DFT results

According to PBEsol, Be2Zn2Te3S [Cm] has a compression modulus of 60 GPa. At the PBEsol level, Sn2Te2SeS [Pm] shows a compression modulus of 20 GPa. At the PBEsol level, Ca2MgTeO6 [C2/m] shows a compression modulus of 134 GPa. At the HSE06 level, NiZn2Al6 [P-62m] shows a compression modulus of 84 GPa.